Computed values

r2SCAN+U gives K4BaNp3O12 (#229) a Np-projected spin moment magnitude from a calculation with spin-orbit coupling of 0.88 μB.
r²SCAN predicts that NbV5Cr6 (Immm) has a Vzz(Nb) of 1.37 ×10²¹ V/m², a (Vxx − Vyy)/Vzz at the Nb site of 0.52, an absolute value of eQV_zz/h at the niobium nucleus of 10.6 MHz and a highest zero-field quadrupole resonance frequency of the Nb nuclei of 1.72 MHz.
r²SCAN predicts that AgGa4Al3 (#12) has a silver 4d occupation number per atom of 9.7, an occupied Ag 4d band centre relative to EF of -5.97 eV, a gallium 4s occupation number per atom of 1.2, an occupied Ga 4s band centre relative to EF of -5.66 eV, a gallium 4p occupation number per atom of 1.9 and an occupied Ga 4p band centre relative to EF of -4.30 eV.
r²SCAN predicts that SrCu2Si (#63) has an average Bader charge of Sr of 1.36 e, an average Bader charge of Cu of -0.46 e and an average Bader charge of Si of -0.43 e.
r2SCAN+SOC predicts that BaZnSbF7 (#14) has a SOC-induced valence-band spin splitting of 0.00 meV, an α (VB spin splitting) of 0.00 eV Å, a spin splitting ΔCB of 0.00 meV and a SOC-induced spin-splitting parameter α (conduction band) of 0.00 eV Å.
r²SCAN gives SrMgAsF (#129) a modulus of rigidity (G) of 31.9 GPa, a Young's modulus of 79.6 GPa, a transverse contraction ratio of 0.25, a density of 4.11 g cm⁻³, a bulk modulus under hydrostatic loading of 52.1 GPa and a universal elastic anisotropy index of 0.37.
r²SCAN predicts that V4InC2P (#187) has a V 3d partial density of states at the Fermi level per eV per V atom of 1.03, an In 5s partial density of states at the Fermi level per eV per In atom of 0.013, an In 5p partial density of states at the Fermi level per eV per In atom of 0.11, a C 2p partial density of states at the Fermi level per eV per C atom of 0.043 and a P 3p partial density of states at the Fermi level per eV per P atom of 0.049.
r2SCAN+rVV10 predicts that SrCa5Bi6 (#10) has an interband part of Im ε(ω) at a photon energy of 0.5 eV of 9.9, an interband part of Im ε(ω) at a photon energy of 0.75 eV of 6.2, an interband part of Im ε(ω) at a photon energy of 1 eV of 57, an interband part of Im ε(ω) at a photon energy of 1.25 eV of 25, an interband part of Im ε(ω) at a photon energy of 1.5 eV of 11 and an interband part of Im ε(ω) at a photon energy of 2 eV of 8.6.
HSE06 predicts that C12H16N6O2 (#15) has a theoretical bandgap energy of 3.92 eV.
r²SCAN predicts that CrCo3Ni (#2) has an absolute value of eQV_zz/h at the nickel nucleus of 4.64 MHz and a highest zero-field quadrupole resonance frequency of the Ni nuclei of 2.32 MHz.
r²SCAN gives Tb2RuB6 (#55) a R at λ = 450 nm of 45 %, a R at λ = 550 nm of 48 %, a R at λ = 633 nm of 47 % and a R at λ = 650 nm of 47 %.
r²SCAN predicts that PdPtGa4 (#123) has an average Bader charge of Pd of -0.99 e, an average Bader charge of Pt of -1.37 e and an average Bader charge of Ga of 0.59 e.
r²SCAN predicts that La2Au3SnGe4 (#115) has an interband part of Im ε(ω) at a photon energy of 0.5 eV of 66, an interband part of Im ε(ω) at a photon energy of 0.75 eV of 48, an interband part of Im ε(ω) at a photon energy of 1 eV of 39, an interband part of Im ε(ω) at a photon energy of 1.25 eV of 33, an interband part of Im ε(ω) at a photon energy of 1.5 eV of 28 and an interband part of Im ε(ω) at a photon energy of 2 eV of 24.
r2SCAN+rVV10 predicts that La4YS4 (#87) has a density of states at the Fermi level of 0.69 per eV per atom.
r²SCAN predicts that Ca2PdPtSn4 (Amm2) has an interband part of Im ε(ω) at a photon energy of 3 eV of 14 and an interband part of Im ε(ω) at a photon energy of 5 eV of 6.5.
r²SCAN gives Zr2PbC MAX phase a carbon 2p occupation number per atom of 3.3 and an occupied C 2p band centre relative to EF of -3.61 eV.
r2SCAN+rVV10 gives K3Na3MgCl8 (#166) a potassium 3p occupation number per atom of 6.0, a barycentre of the filled part of the K 3p band referenced to the valence band edge Ev of -10.97 eV, a chlorine 3p occupation number per atom of 5.8 and a barycentre of the filled part of the Cl 3p band referenced to the valence band edge Ev of -0.77 eV.
r2SCAN+rVV10 gives Pt2GeO6 (#12) a bulk modulus K of 92 GPa.
r²SCAN predicts that SnB2S4 (#14) has a r2SCAN band gap without spin-orbit coupling of 1.98 eV.
r2SCAN+rVV10 gives VN3S2Cl2 (P-1) a B/G ratio of 1.64, a P-wave velocity VP of 3.50 km/s, a transverse sound velocity of 2.03 km/s, an average sound velocity of 2.25 km/s, a Debye temperature θD of 255 K and a minimum phonon thermal conductivity of 0.61 W/(m·K).
r2SCAN+rVV10 shifted to the HSE06 gap predicts that Cs2CdZn2S4 (#12) has a direct optical absorption onset E_onset at 1 μm⁻¹ of 3.73 eV, a theoretical absorption edge offset above Eg of 0.60 eV, a direct optical absorption onset E_onset at 10 μm⁻¹ of 4.37 eV, a linear absorption coefficient (direct transitions, 589 nm) of 0.00 per μm and a theoretical maximum power conversion efficiency of a 0.5 μm thick solar cell from direct absorption of 0.6 %.
r2SCAN shifted to the HSE06 gap+SOC gives Na2HgI4 (#227) a linear absorption coefficient (direct transitions, 589 nm) of 1.9 per μm and a theoretical maximum power conversion efficiency of a 0.5 μm thick solar cell from direct absorption of 21.5 %.
r2SCAN shifted to the HSE06 gap predicts that Na2ErBiS4 (#10) has a principal refractive index at 589 nm (axis nearly normal to the ab plane) of 2.55, a refractive index nb at 589 nm of 2.80 and a refractive index at 589 nm in a direction 5° from the a axis of 2.81.
r²SCAN predicts that Y2Sc3Si4 (P21/c) has an interband part of Im ε(ω) at a photon energy of 3 eV of 11 and an interband part of Im ε(ω) at a photon energy of 5 eV of 10.
r2SCAN+rVV10 predicts that Ag2CuAsSe4 (I-4) has a density of 5.82 g cm⁻³.
HSE06 predicts that KNiCoCl6 (#149) has a magnitude of the largest Ni magnetic moment within atomic spheres of 1.69 μB.
r²SCAN gives Li6HfZr2N6 (#162) an electron effective mass in the ab plane of 0.58 m_0 and an electron effective mass along c of 4.7 m_0.
r²SCAN gives MgAu6Zn5 (#71) a C_abs/V of a small sphere in water (400–700 nm) of 12 μm²/μm³ and a C_abs/V of a small sphere in water (700–1350 nm) of 2.0 μm²/μm³.
r²SCAN gives YHfPt4Ga2 (#187) a Vzz(Ga) of 10.4 ×10²¹ V/m², a (Vxx − Vyy)/Vzz at the Ga site of 0.00, an absolute value of eQV_zz/h at the gallium nucleus of 42.9 MHz and a highest zero-field quadrupole resonance frequency of the Ga nuclei of 21.5 MHz.
r2SCAN+rVV10 gives Cs4ThNp3Se8 (#166) a DOS at the Fermi level (SOC included) of 0.41 per eV per atom.
r2SCAN+rVV10 predicts that KSiSe3 (P-1) has an electron band mass of 0.86 m_0.
r2SCAN+SOC gives TaVO5 (P21/c) a SOC-induced valence-band spin splitting of 0.00 meV, an α (VB spin splitting) of 0.00 eV Å, a spin splitting ΔCB of 0.00 meV and a SOC-induced spin-splitting parameter α (conduction band) of 0.00 eV Å.